Computed values

PET-OMat-S (machine-learned potential) run on Mn₂Co₂SiGe (Pmn2₁) finished: formation energy from the elements = -0.34 eV per atom
PBEsol run on HfNbCN (P4mm) finished: formation energy from the elements = -1.19 eV per atom
PBEsol run on Pd₈Sn (I4/mmm) finished: formation energy from the elements = -0.26 eV per atom
r2SCAN run on ordered Zr₀.₆Ti₀.₄N (I4/mmm) finished: formation energy from the elements = -1.88 eV per atom
LDA run on Pb₂GeBr₆ (P-31m) finished: formation energy from the elements = -1.04 eV per atom
WC run on PtAgO2 (P2/m) (remark: doubtful: it includes the strain energy of another functional's geometry) finished: formation energy from the elements = -0.34 eV per atom
rev-vdW-DF2 run on CdI2-type HfSe₂, sheet, 1 layer finished: formation energy from the elements = -1.26 eV per atom
PBEsol run on LaCu2SnSb (P4/nmm) finished: formation energy from the elements = -0.56 eV per atom
AM05 run on PdZn₅ (Cmmm) (remark: doubtful: it includes the strain energy of another functional's geometry) finished: formation energy from the elements = -0.24 eV per atom
LDA run on CuAuAg₇ (P312) (remark: doubtful: it includes the strain energy of another functional's geometry) finished: formation energy from the elements = 0.04 eV per atom
PET-OMat-S (machine-learned potential) run on Sc₃Te₂S₂ (C2/m) finished: formation energy from the elements = -1.57 eV per atom
r2SCAN run on Nb8Sn (I4/mmm) finished: formation energy from the elements = -0.05 eV per atom
r2SCAN run on Cd₃Zn₂SeTe₄ (Imm2) finished: formation energy from the elements = -0.59 eV per atom
r2SCAN run on Ta2W5 (R-3m) finished: formation energy from the elements = -0.10 eV per atom
MS1 run on HfTa2SnSe8 (P2/m) (remark: doubtful: it includes the strain energy of another functional's geometry) finished: formation energy from the elements = -0.76 eV per atom
LDA run on LaNiAl₄Ge₂ (R-3m) (remark: doubtful: it includes the strain energy of another functional's geometry) finished: formation energy from the elements = -0.51 eV per atom
WC run on Sr₂AgPdNi₇Au (P-6m2) (remark: doubtful: it includes the strain energy of another functional's geometry) finished: formation energy from the elements = -0.03 eV per atom
LDA run on Ta2Rh3 (Fdd2) (remark: doubtful: it includes the strain energy of another functional's geometry) finished: formation energy from the elements = -0.48 eV per atom
r²SCAN+rVV10 run on La₃YPtCu₃ (Pmm2) finished: formation energy from the elements = -0.43 eV per atom
r²SCAN+SOC run on WPt₂Ge₃ (Pmc2₁) (remark: doubtful: it includes the strain energy of another functional's geometry) finished: formation energy from the elements = -0.23 eV per atom
LDA run on Pd₄P (I4₁/a) (remark: doubtful: it includes the strain energy of another functional's geometry) finished: formation energy from the elements = -0.40 eV per atom
PBEsol run on BeHg₂PbS₄ (P-42m) finished: formation energy from the elements = -0.38 eV per atom
r2SCAN run on Cd₃PbSnSe₂Te₃ (C2) finished: formation energy from the elements = -0.46 eV per atom
LDA run on MgScZn3 (Cmcm) (remark: doubtful: it includes the strain energy of another functional's geometry) finished: formation energy from the elements = -0.27 eV per atom
HSE06 run on FrNa₂AsS₄ (I-42m) finished: formation energy from the elements = -0.89 eV per atom
HSE06+D3(BJ) run on Ta₃Te₂ (I4/mmm) (remark: doubtful: it includes the strain energy of another functional's geometry) finished: formation energy from the elements = -0.32 eV per atom
PET-MAD-S 1.6 (machine-learned potential) run on ZrAuIn (F-43m) finished: formation energy from the elements = -0.55 eV per atom
r2SCAN run on ordered Cd₀.₇₅Hg₀.₂₅Se (Pmn2₁) finished: formation energy from the elements = -0.63 eV per atom
r²SCAN+D3(BJ) run on Ti₅Ga₁₁ (P4mm) (remark: doubtful: it includes the strain energy of another functional's geometry) finished: formation energy from the elements = -0.46 eV per atom
PET-MAD-S 1.6+D3(BJ) (machine-learned potential) run on MgAg2SiTe4 (I-42m) finished: formation energy from the elements = -0.31 eV per atom
HSE06 run on Au₆In₃Sb₂ (P2₁/c) (remark: doubtful: it includes the strain energy of another functional's geometry) finished: formation energy from the elements = -0.07 eV per atom
HSE06 run on Ni₁₅Sn₄Sb (P4/mmm) finished: formation energy from the elements = -0.17 eV per atom